Computed values

Q: What does r²SCAN ΔSCF give for F on O's site next to Sc on Zr's site in monoclinic ZrO2 in P21/c (charge 0, on the O site with 3 Zr at 2.05 to 2.16 Å, atom: O with 3 Zr at 2.13 to 2.25 Å and 1 Sc at 2.18 Å, 2.2 Å from the defect) (remark: such values missed their lab check)?
A: The O 1s binding energy shift with respect to the corresponding site in the pristine bulk is -0.24 eV, the O 1s core-level shift with respect to the site-averaged pristine bulk value is -0.02 eV, the O 1s initial-state CLS vs. the equivalent site in defect-free bulk is -0.24 eV and the screening contribution to the O 1s binding-energy shift with respect to the corresponding site in the pristine crystal is 0.00 eV.

Q: What does HSE06 ΔSCF give for an O atom (bonded to 1 Si at 1.60 Å and 1 Ga at 1.84 Å with an angle of 130°; 5.0 Å from the defect's centre; 0.9 Å into the amorphous SiO2 from the interface) at an N vacancy (charge +1; 3.4 Å into the GaN from the interface) in a stack of SiO2 on (1-100)-oriented GaN (remark: atoms' shifts narrowly missed their lab check; one small model of the interface)?
A: The O 1s core-level shift (CLS) referenced to the same atom in the defect-free cell is 0.58 eV.

Task: estimate the HSE06 ΔSCF on HSE06+D3(BJ) geometries result for an O atom (bonded to 3 Hf at 2.09 to 2.19 Å; 3.1 Å from the defect's centre; 4.6 Å into the amorphous HfO2 from the interface) at an O vacancy (charge +2; 6.4 Å into the amorphous HfO2 from the interface) in a stack of monolayer WSe2 capped with amorphous HfO2 (remark: atoms' shifts narrowly missed their lab check; one small model of the interface; includes a wider rearrangement of the stack; an unsure alignment; atoms move off their sites; the defect has rebonded away from its first site).
Answer: O 1s CLS vs. mean BE inside defect-free a-HfO2 0.59 eV

Q: What does r²SCAN ΔSCF on HSE06 geometries give for an O atom (bonded to 1 H at 0.97 Å, 1 Zn at 1.96 Å and 1 Hf at 2.18 Å; bonded to the added H; 0.7 Å into the amorphous InGaZn4O7 from the interface) at an O vacancy with added 2 H (charge +4; 2.0 Å into the amorphous InGaZn4O7 from the interface) in a stack of a-HfO2 on a-InGaZn4O7 (remark: atoms' shifts narrowly missed their lab check; one small model of the interface; includes a wider rearrangement of the stack; the passivant doesn't stay bonded at the defect)?
A: The O 1s core-level shift (CLS) referenced to the same atom in the defect-free cell is 2.34 eV.

Q: What does PBEsol ΔSCF on r²SCAN geometries give for the Y_Ge–H_i complex in α-quartz GeO2 (charge 0, atom: O with 1 Ge at 1.71 Å and 1 Y at 2.07 Å, 2.1 Å from the defect) (remark: such values missed their lab check)?
A: The E_B(O 1s) − E_B(O 1s, perfect crystal) is -1.47 eV.

Q: What does HSE06 ΔSCF on r²SCAN geometries give for an O atom (neighbours Ga at 1.78 Å (which has 4 O), Ga at 1.86 Å (5 O); 2.41 Å from the defect) at an O vacancy (charge +2; the missing O was bonded to 3 Ga; nearest metals Ga at 1.9 Å, Ga at 2.2 Å, Ga at 2.8 Å, Ga at 3.0 Å and Ga at 3.3 Å) in amorphous indium-gallium oxide (1:5 In:Ga) (remark: not checked against measurements; a learned potential made the glass; includes a lasting rearrangement of the glass; without the cell's charged background, about 0.2 eV higher per unit of positive charge)?
A: The O 1s core-level binding energy shift relative to the O average in the defect-free film is -1.12 eV.

Q: What does HSE06 ΔSCF on r²SCAN geometries give for an O atom (neighbours Ga at 1.87 Å (which has 4 O), Ga at 2.02 Å (3 O), In at 2.10 Å (5 O), In at 2.34 Å (6 O); 2.65 Å from the defect) at an O vacancy holding two H (charge 0; as two H on metals; the missing O was bonded to 2 Ga; nearest metals Ga at 1.7 Å, Ga at 1.9 Å, Ga at 2.6 Å, In at 3.4 Å and In at 3.5 Å) in amorphous indium-gallium oxide (1:2 In:Ga) (remark: not checked against measurements; a learned potential made the glass; includes a lasting rearrangement of the glass)?
A: The O 1s core-level binding energy shift relative to the O average in the defect-free film is 0.60 eV.

Task: estimate the HSE06 ΔSCF on r²SCAN geometries result for Ga on Mg's site next to interstitial H in MgO in Fm-3m (charge -2, atom: O with 5 Mg at 1.90 to 2.24 Å and 1 Ga at 2.32 Å, 2.1 Å from the defect) (remark: such values missed their lab check).
Answer: E_B(O 1s) − E_B(O 1s, perfect crystal) -2.02 eV

Q: What does PBEsol ΔSCF on r²SCAN+rVV10 geometries give for an O atom (bonded to C, and to Zn of the surface; accepting an H bond from O) of intact adsorbed acetylacetone (enol) on bare zinc-blende ZnS(110) (adsorbate coverage of 0.82 per nm²) (remark: not checked against measurements; less sure, as electrons probably drifted into a level that the hole pulls down)?
A: The O 1s XPS chemical shift from O bound to C in gas-phase acetylacetone (Hacac) is 0.41 eV.

Q: What does PBEsol ΔSCF on r²SCAN+rVV10 geometries give for an O atom (in C6H5CoO; bonded to C) of the adsorbed product of the step CoCp(CO)2 → Co(C5H5)(CO)* + CO* on bare Pd(111) slab (adsorbate coverage of 0.95 per nm²) (remark: not checked against measurements; may be in another magnetic state; the product may have lower forms)?
A: The ΔE_B(O 1s) + Φ(adsorbate-free surface), relative to gaseous (C5H5)Co(CO)2, O bonded to C is -2.51 eV.

Q: What does HSE06 ΔSCF give for an O atom (bonded to 2 Si at 1.60 to 1.66 Å with an angle of 136°; 3.4 Å from the defect's centre; 0.6 Å into the Si from the interface) at a Si dangling bond (backed by three Si, a model of the Pb1 centre) with As in place of the Si (charge 0; 0.5 Å into the Si from the interface) in a stack of SiO2-covered Si(001) (remark: atoms' shifts narrowly missed their lab check; one small model of the interface; includes this model's interface dipole)?
A: The O 1s CLS vs. mean BE inside defect-free a-SiO2 is -1.48 eV.

Task: estimate the r²SCAN ΔSCF on HSE06 geometries result for an O atom (bonded to 1 H at 0.97 Å and 3 Hf at 2.27 to 2.39 Å; bonded to the added H; 2.3 Å into the amorphous HfO2 from the interface) at an O vacancy with added 2 H (charge +4; 0.3 Å into the amorphous HfO2 from the interface) in a stack of a-HfO2 on a-SiO2 (remark: atoms' shifts narrowly missed their lab check; one small model of the interface; includes a wider rearrangement of the stack; an unsure alignment; the passivant doesn't stay bonded at the defect).
Answer: O 1s core-level shift (CLS) referenced to the same atom in the defect-free cell 2.74 eV

Q: What does r²SCAN ΔSCF on r²SCAN+rVV10 geometries give for an O atom (in C5H10O2; bonded to C, and to Si of the surface) of reacted tBuCOOH (turned into C6H13O2 (with CH3 from the slab, on Si)) on amorphous SiO2 bearing 2.1 trimethylsiloxy (OSiMe3) groups and 2.1 OH per nm² (adsorbate coverage of 0.69 per nm²) (remark: not checked against measurements; one small patch, and a learned potential made the glass; the surface is metastable, as it has a lower form; other products may be lower)?
A: The core-level O 1s binding-energy shift (relative to O bonded to C in gaseous tBuCOOH) is -1.49 eV, the initial-state part of the O 1s shift (relative to O bonded to C in gaseous tBuCOOH) is -0.37 eV and the final-state (screening) part of the O 1s shift (relative to O bonded to C in gaseous tBuCOOH) is -1.12 eV.

Q: What does r²SCAN ΔSCF give for an O atom (neighbours Ga at 2.03 Å (which has 5 O), Zn at 2.03 Å (4 O), Zn at 2.07 Å (4 O), Zn at 2.12 Å (4 O)) in amorphous gallium-zinc oxide (1:5 Ga:Zn) (pristine, quenched model 6) (remark: not checked against measurements; a learned potential made the glass)?
A: The O 1s core-level binding energy shift relative to the O average in the defect-free film is -0.03 eV.

Q: What does RPBE ΔSCF on r²SCAN+rVV10 geometries give for an O atom (bonded to C and Si) of intact adsorbed SiMe(OMe)3 on bare Cu(111) slab (adsorbate coverage of 1.14 per nm²) (remark: not checked against measurements; the hole is probably overscreened in this small cell; a charge-transfer final state, so the main line may lie higher)?
A: The core-level O 1s binding-energy shift (relative to O bonded to C and Si in gaseous SiMe(OMe)3, after adding the adsorbate-free surface's work function) is 0.12 eV.

Q: What does LAK ΔSCF on r²SCAN geometries give for an O atom (of a hydroxyl; neighbours Ga at 1.94 Å (which has 5 O), In at 2.36 Å (6 O); H at 0.968 Å; 0.97 Å from the defect) at interstitial H (charge -1; as a hydroxyl; nearest metals Ga at 2.4 Å, Ga at 2.7 Å, In at 2.8 Å, In at 3.0 Å and Ga at 3.1 Å) in a-In–Ga–Zn–O with cation ratio In:Ga:Zn = 1:4:1 (remark: a learned potential made the glass; metals trap two of the electrons, and in HSE06 such forms are almost never as stable as charge +1; without the cell's charged background, about 0.2 eV higher per unit of positive charge)?
A: The O 1s core-level binding energy shift relative to the O average in the defect-free film is 1.46 eV.